Computed values

## Pt11In5 intermetallic (P2/m)
r2SCAN meta-GGA results
a: 5.694 Å
unit cell dimension b: 4.076 Å
lattice parameter c: 11.40 Å

## Mn3FeP2 (Pm), Cr substituting for Fe, 1 in 4
r2SCAN meta-GGA results
remark: doubtful
a: 6.078 Å
unit cell dimension b: 3.525 Å
lattice parameter c: 6.905 Å
mean dopant-site bond length (CN = 4): 2.286 Å
ΔV/V (per-atom volumes): 2.263 %

## V4HfTiO10 (vanadium hafnium titanium oxide) (Amm2)
HSE06 hybrid DFT results
a: 10.06 Å
unit cell dimension b: 3.758 Å
lattice parameter c: 9.983 Å

## VAl2 (Fddd)
r2SCAN meta-GGA results
a: 5.402 Å
unit cell dimension b: 5.402 Å
lattice parameter c: 23.65 Å